Computed values

Calculations on a nearest-neighbor N_i–Nb_Hf pair in monoclinic hafnium dioxide in P21/c, monoclinic (charge +1, spin 1/2, about C1 symmetry, nucleus: O with 4 Hf at 2.13 to 2.29 Å, 2.79 Å from the atom with the most spin) with r²SCAN on HSE06 geometries (remark: this charge is never the stable one; in a test radical the isotropic part was over 25% off the all-electron value) yield a ¹⁷O Fermi contact term of -6.57 MHz and an anisotropic ¹⁷O hyperfine coupling constant b (A∥ = a + 2b) of -2.45 MHz.
Calculations on Pb on Si's site in α-quartz SiO2 in P3221 (charge -1, spin 1/2, about C1 symmetry, nucleus: O with 1 Si at 1.59 Å and 1 Pb at 2.18 Å, 2.18 Å from the atom with the most spin) with r²SCAN on HSE06 geometries (remark: in a test radical the isotropic part was over 25% off the all-electron value) yield a ¹⁷O Fermi contact term of -120 MHz and an anisotropic ¹⁷O hyperfine coupling constant b (A∥ = a + 2b) of -41.4 MHz.
Calculations on Co on Zr's site in monoclinic ZrO2 in P21/c (charge 0, spin 5/2, about C1 symmetry, nucleus: O with 2 Zr at 2.02 to 2.03 Å and 1 Co at 2.06 Å, 2.06 Å from the atom with the most spin) with HSE06 hybrid DFT yield a ¹⁷O Fermi contact term of -10.8 MHz, an anisotropic ¹⁷O hyperfine coupling constant b (A∥ = a + 2b) of -4.15 MHz, an e²qQ/h for ¹⁷O of -1.58 MHz, a quadrupole asymmetry parameter of 0.50, a Voronoi atomic spin population ρ of 0.121 electrons and a net s-electron spin within the atom's projector augmented-wave sphere of 0.007 electrons.
Calculations on Ge on Al's site next to La on Al's site in α-Al2O3 in R-3c (charge 0, spin 1/2, about C1 symmetry, nucleus: O with 3 Al at 1.84 to 1.98 Å, 1 Ge at 2.15 Å and 1 La at 2.82 Å, 2.15 Å from the atom with the most spin) with r²SCAN on HSE06 geometries (remark: this charge is never the stable one; in a test radical the isotropic part was over 25% off the all-electron value) yield a ¹⁷O Fermi contact term of -147 MHz and an anisotropic ¹⁷O hyperfine coupling constant b (A∥ = a + 2b) of -22.6 MHz.